First-principles data

Si (Fd-3m), in tension along [100], other stresses relaxed; DFT-r2SCAN; lateral strain ε_lat normal to the plane containing the load axis and [010] at 30% longitudinal tensile strain: -5.5 %; lateral strain ε_lat normal to the plane containing the load axis and [010] at 32.5% longitudinal tensile strain: -7.4 %
amorphous InGaZnO4 with 6.9 OH per nm², reaction [C6H6N]* + MoO2Cl2 → Cl* + [C6H6N]MoO2Cl at a full inhibitor layer of aniline (bound by aniline + OH* → C6H6N* + H2O; 4.3 per nm²), less one molecule per cell,, 1.16 nm² cell, gas at 10 Pa; transition-state theory on HSE06-D3(BJ)//r²SCAN+rVV10 (remark: not checked against measurements; an unconfirmed saddle; one patch of a glass that a learned potential made; the slab has a lower form; with estimated vibrations); Arrhenius activation energy of the reaction from the adsorbed state at 400 °C: 0.92 eV; log10 of the surface reaction rate constant relative to the adsorbed state, k in s⁻¹, T = 400 °C: 6.4; log10 of the reaction probability per surface collision at 400 °C: -5.3
Ru (ruthenium) (P63/mmc), [1-100]-oriented open step edge on the (0001) face, average of the two alternating single-layer steps on the unreconstructed stepped (11-28) surface with 5.4 Å wide terraces; RPBE on rescaled PBEsol geometries (remark: the same calculation in r2SCAN+rVV10 missed its lab check); step formation energy E_step per unit cell along the step: 1031 meV; step energy per unit length: 218.2 meV/Å
isolated system of one neutral niobium atom and one neutral gold atom, lowest-lying electronic state obtained; scalar-relativistic r²SCAN; relative energy E_rel of the second-lowest vs. the lowest electronic configuration found at 0.35 Å: 0.61 eV; relative energy E_rel of the second-lowest vs. the lowest electronic configuration found at 0.4 Å: 0.19 eV; relative energy E_rel of the second-lowest vs. the lowest electronic configuration found at 0.45 Å: 0.49 eV; relative energy E_rel of the second-lowest vs. the lowest electronic configuration found at 0.5 Å: 0.53 eV; relative energy E_rel of the second-lowest vs. the lowest electronic configuration found at 0.6 Å: 0.01 eV; relative energy E_rel of the second-lowest vs. the lowest electronic configuration found at 0.7 Å: 0.47 eV
HfZrO4 (HZO) (Pc), interstitial oxygen, ordered alloy, ground-state structure in each charge state; DD-r²SCAN (remark: not checked against measurements); relaxation volume at charge -2, Fermi level at the top of the valence band: 6.8 Å3; relaxation volume in charge state -2 with the Fermi level at the conduction band minimum: 2.5 Å3; change in formation energy per unit tensile biaxial strain in the (001) plane for charge state -2 with the Fermi level at the valence band maximum: 10 meV/%; slope of defect formation energy vs. tensile strain, uniaxial stress along [100], charge -2, Fermi level at the valence band edge: 45 meV/%
reaction CHC(CF3)O* + O* → CC(CF3)O* + OH* on the Rh(111) surface; harmonic transition-state theory on optB88-vdW//rev-vdW-DF2 (remark: the same calculation in rev-vdW-DF2 missed its lab check on barriers); lg(k_f/s⁻¹) at 200 °C, site-normalised, unit coverages: -1.1; lg(k_f/s⁻¹) at 300 °C, site-normalised, unit coverages: 1.4; lg(k_f/s⁻¹) at 400 °C, site-normalised, unit coverages: 3.2; log10 of the backward rate constant in site⁻¹ s⁻¹ at 300 °C and unit coverages: 3.5
SiGe (F-43m) with P on 3.7% of the Si sites (8.7×10²⁰ cm⁻³), ordered alloy, periodic array of neutral dopants, at the undoped r2SCAN lattice, no spin-orbit coupling; DFT-r2SCAN (remark: not checked against measurements); energy separation of the L valley from the lowest conduction band minimum in the undoped crystal: 0.421 eV; change from undoped to doped in the band-edge-referenced energy of the L conduction valley: -0.064 eV
non-crystalline Ga2O3, O atom (bonded to 4 Ga at 1.84 to 2.25 Å), quenched, defect-free, sample ID 2; DFT-r2SCAN (remark: such values missed their lab check; a learned potential made the glass); ¹⁷O QCC (C_Q): 4.39 MHz; asymmetry parameter of the nuclear quadrupole interaction: 0.87